Simulation summary

crystal, space group, case, functional, remark, result
hydroxylated (001) surface of anatase TiO₂ with 4.7 terminal OH groups per nm², -, "surface Ti atom (bonded to 6 O; 1.5 Å below the adsorbate-free surface's top heavy atom) beside intact adsorbed EtCOOH, coverage 0.78 per nm²", HSE06 ΔSCF on r2SCAN+rVV10 geometries, "the real surface's full reconstruction is left out; its calibration, in a metal, may not carry over; less sure for a transition metal in a compound", "core-level Ti 2p3/2 binding energy (from the vacuum level of the adsorbate-free surface, calibrated to one measured line) 463.32 eV"
adsorbed N₂H₄ on Me-amd-precovered (2.5 nm⁻²) Ir(111), -, "1.61 nm² cell, Me-amd: N,N'-dimethylacetamidinate", RPBE//rev-vdW-DF2, the same calculation in rev-vdW-DF2 missed its lab check on clean surfaces, adsorption energy (negative if bound) -0.35 eV
amorphous In-Ga-Zn-O (In:Ga:Zn = 1:3:2), -, "Ga atom (bonded to 4 O; 3.41 Å from the defect) at an O vacancy (charge +2; the missing O was bonded to 1 In, 2 Ga and 1 Zn; nearest metals In at 2.1 Å, Zn at 2.3 Å, Ga at 2.4 Å, Ga at 2.4 Å and In at 2.8 Å)", r²SCAN, "not checked against measurements; a learned potential made the glass; without the cell's charged background, about 0.2 eV higher per unit of positive charge; with the core hole its sign may differ", initial-state Ga 1s binding-energy shift (relative to its element's mean in the defect-free film) -0.11 eV; initial-state Ga 1s binding-energy shift (relative to the same atom without the defect) 0.18 eV
C₂H₂ on (131)-oriented C54 TiSi₂ with a mixed Si/Ti terminating layer (crystal axes chosen so that a < b < c), -, -, detailed balance with unit sticking on r2SCAN+rVV10//rev-vdW-DF2, the same calculation in rev-vdW-DF2 missed its lab check on binding energies, log10 of the desorption rate constant in s⁻¹ (200 °C) -15.1; log10 of the desorption rate constant in s⁻¹ (300 °C) -9.5; log10 of the desorption rate constant in s⁻¹ (400 °C) -5.5
vanadium aluminium carbide, "P6₃/mmc, No. 194", "vacancy-mediated migration of iron, on Al's site, paired with a vacancy of Al", r²SCAN, this method missed its lab check; diffusion in real samples may be far faster, activation energy of diffusion with equilibrium vacancies (against bulk Al) 4.03 eV
AlN(0001) with F:Al(top) = 3:4, -, "reaction Al* + F* + C2H6(g) → Al(C2H5)* + HF(g) at a top Al atom (originally bonded to 3 N and 3 F), 1.33 nm² cell", HSE06-D3(BJ)//r2SCAN+rVV10, not checked against measurements; the polar slab has an unscreened field, reaction energy of the ligand's uptake 1.47 eV
Br₂ + Si(OH)₂(SiH₃)₂ → SiBr(OH)₂(SiH₃) + SiH₃Br (in water), -, "undissociated molecules at 1 mol/L in pure water, no explicit solvent", r2SCAN-D4/SMD//B3LYP-D4, checked against only a few measurements, Gibbs energy of reaction at 25 °C -302.7 kJ/mol
W(CH₃)₆_ad on the Si termination of tetragonal WSi₂(112) already bearing W adatoms at an areal density of 18.5 nm⁻², -, 1.24 nm² cell, rev-vdW-DF2, this method missed its lab check on clean surfaces; an adsorbed state may be short-lived; it may split as it lands; the layer is metastable; it binds differently on the clean surface, change in adsorption energy from the clean surface (positive if weaker) -3.76 eV
amorphous SiO₂ with 4.1 OH/nm², -, "reaction O-H* + O-NbCl4* → (O)2NbCl3* + HCl (later ligand exchange; following O-H* + NbCl5 → O-NbCl4* + HCl; the grafted Nb is bonded to one O and one OH of the surface), 1.45 nm² cell", r2SCAN+rVV10, this method missed its lab check on barriers; a higher saddle may lie on the way; one patch of a glass that a learned potential made, "activation barrier 0.58 eV; reverse barrier (from the adsorbed products) 0.13 eV; overall barrier (largest rise from any state to a later one, desorption included) 0.89 eV"
Si-site Sb at the symmetric tilt grain boundary with (103) boundary plane and [010] tilt axis in C11b MoSi₂, -, one solute atom per 0.99 nm², RPBE, not checked against measurements, Rice-Wang change in the work of separation per solute atom (negative if embrittling) (solute at its most stable site on either fracture surface) -2.28 eV
sinoite (disilicon dinitride oxide), -, "substitutional bismuth impurity at the silicon site, net spin 0 μB at charge +1 and 1 μB at charge 0", HSE06 + one-dimensional multiphonon theory, "such values missed their lab check badly, and real capture can be far faster", direct multiphonon capture cross-section at 300 K (hole capture at charge 0) 3.2e-17 cm²; direct multiphonon capture cross-section at 150 K (hole capture at charge 0) 2.5e-17 cm²; direct multiphonon capture cross-section at 450 K (hole capture at charge 0) 4.5e-17 cm²; direct multiphonon capture coefficient at 300 K (hole capture at charge 0) 2.5e-10 cm³/s; activation energy of the capture cross-section near 300 K (hole capture at charge 0) 0.02 eV
amorphous oxide of Ga and Zn in the atomic ratio 1:2, -, "Zn atom (bonded to 4 O at 1.89 to 2.05 Å), defect-free, quenched sample 7", r2SCAN with semicore states, such values missed their lab check; a learned potential made the glass, quadrupole coupling C_Q of ⁶⁷Zn 20.9 MHz
the aqueous oxidation of the In-P bond of In(OH)2(H2O)-PH2 (a cluster model of InP) by H2O2, -, "no further explicit waters, etchant at 1 mol/L, multistep oxidation", ωB97M-V/SMD//B3LYP-D4, this method missed its lab check; includes the metal's uptake of water; the metal may hold too few waters, "Gibbs energy of the reactant complex relative to the separated reactants (25 °C) 5.3 kJ/mol; Gibbs energy of the first transition state relative to the separated reactants (2 H transfers, 25 °C) 112.1 kJ/mol; Gibbs energy of the first intermediate relative to the separated reactants (with the bond whole and no new group other than water on the metal, 25 °C) 48.4 kJ/mol; Gibbs energy of the second transition state relative to the separated reactants (In-O forms and H transfer, 25 °C) 82.4 kJ/mol; Gibbs energy of the second intermediate relative to the separated reactants (with the bond whole and a new group other than water on the metal, 25 °C) 42.1 kJ/mol; Gibbs energy of the product complex relative to the separated reactants (25 °C) -313.6 kJ/mol"
gaseous Sc(CH3O)(MeCp)2, -, -, ωB97X-D3(BJ), -, dipole moment 0.63 D
antipolar Pbca HfO₂ (100) slab in vacuum (6 cation layers), -, "indexed on a 10.0 × 5.2 × 5.0 Å cell, with 2 × (O replaced by NH) on each face per 26 Å² cell", HSE06 on r2SCAN+rVV10 geometries, not checked against measurements; the bare film is only metastable; sensitive to the arrangement of H, "change in ionisation energy from the bare film (from the bulk band edge, mean of both faces) -1.71 eV"
the reaction HCHO* → CH2* + O* on Ru(0001) precovered with 1.3 hfac per nm², -, "1.59 nm² cell, hfac: hexafluoroacetylacetonate", rev-vdW-DF2, this method missed its lab check on clean surfaces' barriers, activation barrier from the adsorbed reactant 0.88 eV; reverse activation barrier from the separately adsorbed products 2.12 eV
Al₂O₃-covered Si(001), -, added P atom (bonded to 2 Si at 2.23 to 2.24 Å and 1 Al at 2.64 Å; 0.5 Å into the Si from the interface) at a Si dangling bond (backed by two Si and one O) with P in place of the Si (charge -2; 0.5 Å into the Si from the interface) in a stack, HSE06 ΔSCF, atoms' shifts narrowly missed their lab check; one small model of the interface; includes a wider rearrangement of the stack; the defect has rebonded away from its first site, "core-level P 2p3/2 binding energy (from the valence band maximum of Si, calibrated to one measured line) 126.71 eV"
reaction 1/2 [ScI3]2(g) + 4 SiHCl3(g) → ScSi(s) + 3 SiCl3I(g) + 1/2 H2(g) + 3 HCl(g), -, -, RPBE//rev-vdW-DF2, "this method missed its lab check, putting depositions too far uphill", electronic reaction energy 3.93 eV; reaction free energy with each gas at 1 bar (200 °C) 2.76 eV; reaction free energy with each gas at 1 bar (300 °C) 2.54 eV; reaction free energy with each gas at 1 bar (400 °C) 2.31 eV
an N vacancy near the interface of Al2O3 on Al0.25Ga0.75N(0001), -, "3.5 Å into the Al0.25Ga0.75N from interface 2, the N face, (000-1), of Al0.25Ga0.75N against Al2O3, at a site bonded to 4 Ga", HSE06, one site in one model; this method missed its lab check, isotropic Ga-69 hyperfine coupling of the atom with the most spin (charge state +2) 199.4 MHz
ordered Hf₀.₅Zr₀.₅O₂, "Pc, No. 7", "substitutional rhodium impurity at the hafnium site, polar orthorhombic phase, Hf and Zr in alternate (001) planes, charge +1, spin 1, about C1 symmetry, nucleus: Zr with 7 O at 2.03 to 2.33 Å, 3.4 Å from the atom with the most spin", DD-PBE0 on HSE06 geometries, hardly checked against measurements for such a metal; the isotropic part is numerically unsure by about 3 MHz; the isotropic part lacks core polarization, isotropic ⁹¹Zr hyperfine coupling a -5.50 MHz
gaseous NsBu2, -, name: di-sec-butylaminyl radical, G0W0@ωB97X-D3(BJ)//ωB97X-D3(BJ), not checked against measurements, "binding energy of occupied level 19 (counted from the highest, with levels of like energy grouped) 19.1 eV; binding energy of occupied level 20 (counted from the highest, with levels of like energy grouped) 20.8 eV; binding energy of occupied level 21 (counted from the highest, with levels of like energy grouped) 22.7 eV; binding energy of occupied level 22 (counted from the highest, with levels of like energy grouped) 23.5 eV; binding energy of occupied level 23 (counted from the highest, with levels of like energy grouped) 24.0 eV; binding energy of occupied level 24 (counted from the highest, with levels of like energy grouped) 25.3 eV"
aqueous [Ru(HO₂)₃(H₂O)₃]⁺/[Ru(HO₂)₃(H₂O)₃] redox couple, -, "ligand, in any protonation state: peroxide", PBE0-D3(BJ)/SMD//B3LYP-D4 with no outer waters and a literature proton hydration energy, the same calculation in ωB97M-V/SMD missed its lab check; the method's mean absolute error on like measurements is 0.38 V; a structure keeps a stray imaginary mode, standard reduction potential vs SHE 0.43 V
tungsten monocarbide, "P-6m2, No. 187", "WC-type structure, in shear on (10-10) along [0001], other stresses relaxed", r²SCAN, this method missed its lab check, ideal shear strength (first peak of the true stress) 34.3 GPa; ratio of the ideal strength to the shear modulus 0.108
amorphous Ga₂O₃, -, "Ga atom (bonded to 4 O and 1 H; to 5 O without the defect; 1.92 Å from the defect) at an O vacancy holding two H (charge +2; as one H on metal and a hydroxyl; the missing O was bonded to 3 Ga; nearest metals Ga at 1.7 Å, Ga at 2.1 Å, Ga at 2.9 Å, Ga at 3.3 Å and Ga at 3.4 Å)", LAK on r2SCAN geometries, such values missed their lab check; a learned potential made the glass, quadrupole coupling C_Q of ⁷¹Ga 28.5 MHz
"Pb-doped ZnO (P63mc, 2.78% of Zn sites substituted, 1.2×10²¹ cm⁻³)", -, "periodic array of neutral dopants, at the undoped r2SCAN lattice, no spin-orbit coupling", LAK on r2SCAN geometries, not checked against measurements, calculated mean energy of the impurity band in the gap (above the valence band edge) 0.56 eV; calculated bottom of the impurity band in the gap (above the valence band edge) 0.28 eV; calculated top of the impurity band in the gap (above the valence band edge) 0.61 eV; filling of the impurity band in the gap 100 %; share on Pb of the impurity band in the gap 22 %; share on Pb's neighbors of the impurity band in the gap 55 %
hafnon (hafnium(IV) silicate), -, "nitrogen–phosphorus complex (N_O–P_Si), charge -1, spin 1/2, about C1 symmetry, nucleus: P with 3 O at 1.55 to 1.58 Å and 1 N at 1.56 Å, part of the defect, 3.65 Å from the atom with the most spin", r2SCAN on HSE06 geometries, this charge is never the stable one; the isotropic part lacks core polarization, isotropic ³¹P hyperfine coupling a 8.65 MHz; axial ³¹P hyperfine coupling b (A∥ = a + 2b) 4.72 MHz
clean Ge(100) p(2×2) with asymmetric dimers, -, "etch step CF4(g) → CF3 (on 1 Ge) + F (on 1 Ge) (CF4 breaking its C-F bond), 1.28 nm² cell", r2SCAN+rVV10, not checked against measurements, "energy of the same dissociation (from the separated reactants to its lowest product found, which may be bonded otherwise than in the equation) -1.63 eV"
the reaction SiHCl3* → SiHCl2* + Cl* on Si-terminated IrSi(011) (axes b < a < c) precovered with 19.1 Ir per nm², -, 1.57 nm² cell, r2SCAN+rVV10//rev-vdW-DF2, the same calculation in rev-vdW-DF2 missed its lab check on clean surfaces' barriers; the surface itself rearranges; the clean surface's value is doubtful; the saddle is mainly another motion than the bond's breaking; it binds differently on the clean surface, "energy of the transition state less that on the clean surface, both relative to the gas -0.28 eV"
I-precovered Mo(321) (5.4 I per nm²) with adsorbed Al(CH₃)₃, -, 1.11 nm² cell, rev-vdW-DF2, "the layer rearranges into a higher form than its reference, and a lower one may exist; an adsorbed state may be short-lived", net Bader charge on the adsorbate -0.12 e; work function change on adsorption -0.18 eV; highest harmonic wavenumber of the adsorbate 3023 cm-1
O vacancy with added 2 H near the interface of La-doped HfO2/SiO2 on Si(001), -, "0.2 Å into the amorphous HfO2 from interface 2, the first interface of SiO2 with HfO2", HISS, one site in one model; the passivant doesn't stay bonded at the defect; its depth differs with its charge; the same calculation in HSE06 missed its lab check, transition level above valence band of Si (+4/+2) 0.49 eV
amorphous oxide of Ga and Zn in the atomic ratio 2:1, -, "O atom (bonded to 2 Ga and 1 Zn; 2.91 Å from the defect) at an O vacancy holding one H (charge -1; as H on metal; the missing O was bonded to 2 Ga and 2 Zn; nearest metals Ga at 1.8 Å, Zn at 2.1 Å, Zn at 2.1 Å, Ga at 2.4 Å and Ga at 3.3 Å)", r²SCAN, "not checked against measurements; a learned potential made the glass; metals trap two of the electrons; includes a lasting rearrangement of the glass; without the cell's charged background, about 0.2 eV higher per unit of positive charge; with the core hole its sign may differ", initial-state O 1s binding-energy shift (relative to its element's mean in the defect-free film) -0.22 eV; initial-state O 1s binding-energy shift (relative to the same atom without the defect) -0.30 eV
4H-carborundum, -, "phosphorus–carbon complex (P_C–Cᵢ), on the hexagonal site of C, net spin 0 μB at charge +1 and 1 μB at charge 0", r²SCAN, may be a broken-symmetry spin state; it has rearranged away from the named sites; such values missed their lab check, emission width at 0 K (hole capture at charge 0) 0.33 eV